Calculated properties

Formula & Space group & Theory & Remark & MgCd₂SSe₂–MgCd₂STe₂ mixing energy (Immm endmembers as reference) [meV atom⁻¹] \\
\hline
Mg₂Cd₄S₂Te₃Se & C2, #5 & DFT-PBEsol & doubtful: the cell and its end members may not have kept one structure & 5.452 \\
Mg₂Cd₄S₂TeSe₃ & C2, #5 & DFT-r2SCAN & - & 7.135 \\